Computed values

[HSE06] ordered Ga0.25Al0.75P (P-43m), substitutional Ni on the Ga site, alloy with ordered site occupancies (remark: a charge may not be stable; this method missed its lab check): lowest stable charge = -2 e